Calculated properties

## HfZrMo4O16 [C2, #5], biaxial ε∥ = -0.5%, (001) plane
GW (G0W0 from r2SCAN) results
onset of the high-absorption region (α ≥ 10/μm): 4.969 eV
reflectance R at λ = 589 nm: 14.25 %
index of refraction at 589 nm: 2.213
extinction coefficient k at 589 nm: 0.000
index of refraction at 193 nm: 2.729
extinction coefficient k at 193 nm: 1.429